When K5Sr2Bi3 (I4/mmm) is calculated with PET-OMat-S (machine-learned potential), the elastic stiffness coefficient c44 is 8.73 GPa.
We ran PET-OMAD-S (machine-learned potential) on ZnInGaTe4 (#82) and found that its elastic stiffness coefficient c44 is 22.07 GPa, its maximum zone-centre vibrational frequency of the computational cell is 207.2 cm-1, its alloy formation enthalpy from the I-4 parent compounds ZnIn2Te4 and ZnGa2Te4 is 0.115 meV/atom, its isotropic Poisson ratio (VRH) is 0.270, its longitudinal wave velocity of the polycrystalline aggregate is 3.249 km/s and its shear sound speed (polycrystalline) is 1.824 km/s.
When Sn2PtS4Se2 (P3m1) is calculated with PET-OMat-S+D3(BJ) (machine-learned potential), the elastic stiffness coefficient c44 is 15.19 GPa.
We ran MACE-MPA-0 (machine-learned potential) on Fe3Pt2Ni3 (#115) and found that its elastic stiffness coefficient c44 is 124.7 GPa.
We ran PET-MAD-S 1.6 (machine-learned potential) on Al2InGa3N6 (#157) and found that its elastic stiffness coefficient c44 is 93.25 GPa, its maximum zone-centre vibrational frequency of the computational cell is 748.4 cm-1, its isotropic Poisson ratio (VRH) is 0.260, its Vickers hardness H_V from an empirical formula is 16.07 GPa, its longitudinal wave velocity of the polycrystalline aggregate is 7.727 km/s and its shear sound speed (polycrystalline) is 4.401 km/s.
When NbTi3C4 (#166) is calculated with PET-MAD-S 1.6 (machine-learned potential), the elastic stiffness coefficient c44 is 190.7 GPa and the isotropic Poisson ratio (VRH) is 0.211.
We ran PBE on ordered GeTe0.75S0.25 (#160) and found that its elastic stiffness coefficient c44 is 29.78 GPa, its maximum zone-centre vibrational frequency of the computational cell is 232.8 cm-1, its alloy formation enthalpy from the R3m parent compounds GeTe and GeS is 19.34 meV/atom, its isotropic Poisson ratio (VRH) is 0.251, its longitudinal wave velocity of the polycrystalline aggregate is 3.418 km/s and its shear sound speed (polycrystalline) is 1.972 km/s.
When NiAgCu2 (#164) is calculated with EAM (force field), the elastic stiffness coefficient c44 is 26.79 GPa, the isotropic Poisson ratio (VRH) is 0.381, the longitudinal wave velocity of the polycrystalline aggregate is 4.131 km/s, the shear sound speed (polycrystalline) is 1.810 km/s and the Debye temperature from elastic constants is 256.4 K.
When ilmenite CdSnO3 is calculated with PBEsol, the elastic stiffness coefficient c44 is 28.81 GPa, the isotropic Poisson ratio (VRH) is 0.352, the longitudinal wave velocity of the polycrystalline aggregate is 5.240 km/s, the shear sound speed (polycrystalline) is 2.503 km/s and the Debye temperature from elastic constants is 352.7 K. Experimentally, CdSnO3 (perovskite structure, Pnma) has a longitudinal speed of sound of 6.33 km/s (polycrystal) and a transverse speed of sound of 3.38 km/s (polycrystal).
When ordered SnSi1.5Ge1.5C (#160) is calculated with SevenNet-l3i5 (machine-learned potential) (remark: doubtful: it relaxed to a cell whose proportions differ from the given one's by over 8%), the elastic stiffness coefficient c44 is 22.47 GPa, the isotropic Poisson ratio (VRH) is 0.382, the Vickers hardness H_V from an empirical formula is 3.236 GPa, the longitudinal wave velocity of the polycrystalline aggregate is 4.750 km/s, the shear sound speed (polycrystalline) is 2.074 km/s and the Debye temperature from elastic constants is 262.3 K.
When InGaAlAs3 (#156) is calculated with revPBE (remark: doubtful), the elastic stiffness coefficient c44 is 28.15 GPa, the isotropic Poisson ratio (VRH) is 0.260, the Vickers hardness H_V from an empirical formula is 4.622 GPa, the longitudinal wave velocity of the polycrystalline aggregate is 4.557 km/s, the shear sound speed (polycrystalline) is 2.596 km/s and the Debye temperature from elastic constants is 287.8 K.
When chalcopyrite CdGeAs2 (I-42d) is calculated with PBEsol, the elastic stiffness coefficient c44 is 38.50 GPa, the isotropic Poisson ratio (VRH) is 0.297, the longitudinal wave velocity of the polycrystalline aggregate is 4.251 km/s, the shear sound speed (polycrystalline) is 2.283 km/s and the Debye temperature from elastic constants is 259.6 K. When it is measured, the C44 is 42.1 GPa (chalcopyrite, single crystal, 290 K, ultrasonic wave velocity), the Poisson's ratio is 0.32, the longitudinal speed of sound is 3.78 km/s and the Debye temperature is 253 K (single crystal).